First-principles data

Crystal; Symmetry; Case; Method; Remark; Fermi contact hyperfine parameter a of ¹¹⁵In [MHz]; Anisotropic ¹¹⁵In hyperfine interaction constant b (A∥ = a + 2b) [MHz]
InGaZnO4 (IGZO); P2/m; W_{In}–V_{In} complex, Ga and Zn ordered in rows, charge +1, spin 1/2, on the In site with 6 O at a mean 2.19 Å and the In site with 6 O at a mean 2.19 Å, about C1 symmetry, nucleus: In with 6 O at 2.09 to 2.28 Å, 2.23 Å from the atom with the most spin; r2SCAN on HSE06 geometries; the isotropic part lacks core polarization; -78.0; -2.41
cubic indium oxide; -; point defect N_{i}, charge 0, spin 1/2, about C1 symmetry, nucleus: In with 5 O at 2.12 to 2.24 Å and 1 N at 2.16 Å, 2.16 Å from the atom with the most spin; r2SCAN on HSE06 geometries; the isotropic part lacks core polarization; -68.6; 6.22